Simulation summary

vanadium(III) nitride (space group No. 187), W_V defect by optB86b-vdW on r2SCAN geometries (remark: not checked against measurements) -> solution energy (against bulk W and bulk V) 1.24 eV
Co (space group P63/mmc), interstitial N, ferromagnetic, most stable site, N next to 6 Co, N taken from NH3 with release of H2 by PBEsol on rescaled RPBE geometries (remark: the same calculation in RPBE missed its lab check on heats of solution) -> solution energy (without zero-point energy) 1.33 eV, solution energy (with zero-point energy from RPBE) 0.93 eV
Ta (space group Im-3m), Ti on Ta's site by PBEsol on r2SCAN geometries (remark: not checked against measurements) -> solution energy (against bulk Ti) 0.19 eV
RuAl (space group Pm-3m), interstitial H, most stable site, H next to 2 Ru and 2 Al, H taken from H2 gas by r2SCAN+rVV10 on rescaled r2SCAN geometries (remark: not checked against measurements) -> solution energy (without zero-point energy) 0.32 eV, solution energy (with zero-point energy from r2SCAN) 0.43 eV
amorphous SiO2 (low density), one Ar atom, at the minimum-energy site of one simulation cell, centre 3.37 Å from the closest atom of the guest-free glass, closest contact Ar···O = 3.38 Å by PBE0-D3(BJ) on r2SCAN+rVV10 geometries (remark: not checked against measurements; the glass is a bond-switching model) -> solution energy (from the free gas, negative if bound) -0.21 eV
platinum dialuminide (space group No. 225), F bound to the Pt vacancy, F adjacent to 2 Al, relative to the defect-free crystal and gas-phase F2, pure Pt as reservoir for the removed Pt by RPBE on rescaled r2SCAN geometries (remark: not checked against measurements) -> solution energy (without zero-point energy) -0.03 eV, solution energy (with zero-point energy from r2SCAN) -0.01 eV
ZrN (space group Fm-3m), interstitial C, most stable site, C takes a site of N and pushes that atom out, C next to 1 N, host N displaced off the lattice sites, C taken from diamond by RPBE on rescaled r2SCAN geometries (remark: not checked against measurements) -> solution energy (without zero-point energy) 3.90 eV
an extra Bi atom in organosilicate glass (SiCOH) with CH2 as a quarter of its bridges, charge +2, Fermi level at mid-gap, mean over cells' lowest sites by PBEsol on r2SCAN geometries (remark: not checked against measurements; the glass is a bond-switching model) -> solution energy (against bulk Bi) 5.24 eV, solution energy (against a free Bi atom) 2.34 eV
titanium(IV) carbide (space group No. 225), B_i defect, most stable position, B coordination: 4 C + 4 Ti, B precursor: B2H6, by-product: H2 by PBEsol on rescaled r2SCAN geometries (remark: not checked against measurements) -> solution energy (without zero-point energy) 1.77 eV, solution energy (with zero-point energy from r2SCAN) 1.46 eV
amorphous SiOCN with 11% H and one added Ru atom, charge state 0, averaged over the lowest-energy site in each cell by r2SCAN+rVV10 on r2SCAN geometries (remark: not checked against measurements; the glass is a bond-switching model) -> solution energy (against bulk Ru) 2.99 eV, solution energy (against a free Ru atom) -3.68 eV
an extra Ge atom in organosilicate glass (SiCOH) with two methyl groups to three Si, charge +1, Fermi level at mid-gap, mean over cells' lowest sites by r2SCAN (remark: not checked against measurements; the glass is a bond-switching model) -> solution energy (against bulk Ge) 3.33 eV, solution energy (against a free Ge atom) -0.55 eV
ditantalum carbide (space group No. 164), Ru_C defect by RPBE on r2SCAN geometries (remark: not checked against measurements) -> solution energy (against bulk Ru and diamond) 6.78 eV
Nb4N3 (space group I4/mmm), Co on Nb's site, the lowest of the inequivalent sites by r2SCAN (remark: not checked against measurements) -> solution energy (against bulk Co and bulk Nb) 2.13 eV
titanium carbosilicide (space group No. 194), Al_C defect by r2SCAN (remark: not checked against measurements) -> solution energy (against bulk Al and diamond) 5.88 eV
HfN (space group Fm-3m), Al on Hf's site, rich limits set by the pure elements or spontaneous vacancies, ignoring other compounds by r2SCAN (remark: not checked against measurements) -> solution energy (Hf-rich, Al from bulk Al) 1.67 eV, solution energy (N-rich, Al from bulk Al) 0.79 eV
OsAl (space group Pm-3m), B trapped at a vacancy of Al, B next to 8 Os and 6 Al, including the vacancy's formation, B taken from α-rhombohedral B, removed Al referred to the pure element by r2SCAN (remark: not checked against measurements) -> solution energy (without zero-point energy) 2.20 eV